* Sr8Ca7PdO16 in P-1: r2SCAN0 enthalpy of formation -2.8 eV atom⁻¹
* K5PS in P63/mmc: r2SCAN+rVV10 enthalpy of formation -0.7 eV atom⁻¹